First-principles data

rev-vdW-DF2 gives CH₃C(O)CHCHCHC* + O* -> CH₃C(O)CHCCHC* + OH* on Ru (0001) a r(C···H) of the scissile bond in the transition structure of 1.47 Å, a H–O distance in the transition state, forming bond of 1.24 Å, a magnitude of the imaginary vibrational wavenumber at the saddle point, slab kept rigid of 1464 cm⁻¹, a transition-state net Bader charge of the adsorbate of -1.74 e and a ZPE difference between transition state and initial state of -0.18 eV. rev-vdW-DF2 gives the elementary step CH$_3$CH(CH$_3$)O* + * → CH$_3$C(CH$_3$)O* + H* on Rh(111) a r(C···H) of the scissile bond in the transition structure of 1.54 Å, a magnitude of the imaginary vibrational wavenumber at the saddle point, slab kept rigid of 742 cm⁻¹, a transition-state net Bader charge of the adsorbate of -0.32 e and a ZPE difference between transition state and initial state of -0.18 eV. rev-vdW-DF2 gives the reaction Mo(C6H6)(CO)3* + O* → Mo(cyclo[CCHCHCHCHCH])(CO)3* + OH* on Mo(110) a r(C···H) of the scissile bond in the transition structure of 1.53 Å, a H–O distance in the transition state, forming bond of 1.21 Å, a magnitude of the imaginary vibrational wavenumber at the saddle point, slab kept rigid of 1365 cm⁻¹, a transition-state net Bader charge of the adsorbate of -3.47 e and a ZPE difference between transition state and initial state of -0.26 eV. rev-vdW-DF2 predicts that the CH$_3$C + O → CH$_2$C + OH reaction with all species adsorbed on Ir(111) has a r(C···H) of the scissile bond in the transition structure of 1.36 Å, a H–O distance in the transition state, forming bond of 1.39 Å, a magnitude of the imaginary vibrational wavenumber at the saddle point, slab kept rigid of 1474 cm⁻¹, a transition-state net Bader charge of the adsorbate of -0.89 e and a ZPE difference between transition state and initial state of -0.15 eV. rev-vdW-DF2 predicts that the reaction CHCHCCHCHC* → CCHCHCCHC* + H* on Ni(111) has a r(C···H) of the scissile bond in the transition structure of 1.75 Å, a magnitude of the imaginary vibrational wavenumber at the saddle point, slab kept rigid of 742 cm⁻¹, a transition-state net Bader charge of the adsorbate of -1.03 e and a ZPE difference between transition state and initial state of -0.13 eV. rev-vdW-DF2 gives CH$_2$CH(ads) → CH$_2$C(ads) + H(ads) on IrAl(110) with mixed Al/Ir termination a r(C···H) of the scissile bond in the transition structure of 1.51 Å, a magnitude of the imaginary vibrational wavenumber at the saddle point, slab kept rigid of 646 cm⁻¹, a transition-state net Bader charge of the adsorbate of -0.85 e and a ZPE difference between transition state and initial state of -0.12 eV.